First-principles data

compound; space group; system; method; remark; result
SrMg₂Au₂Pb₂; R3̄m; -; optB88-vdW; -; calculated band-gap energy 0.00 eV
C₁₄H₁₂N₂S₄; P1̄; -; rVV10; doubtful; hole effective mass m_h* harmonically averaged over directions 4.430 mₑ
SrPtIn₆; P4/mmm; -; OFR2; -; density of states N(E) averaged over approximately E_F ± 0.2 eV 0.327 states/eV per atom
Mg2HgZnS4; R3m; R3m order with 20% unlike pairs; HSE06; -; "unit-cell parameter a 4.006 Å; c 39.28 Å; density 4.040 g/cc; mean nearest-neighbor separation 2.427 Å"